Simulation summary

r2SCAN+rVV10 gives AlSb (aluminum antimonide) (Cm) a ΔE_f of -0.07 eV atom⁻¹. Measurements on AlSb (zincblende, F-43m) find a formation enthalpy of -50.2 kJ/mol (300 K).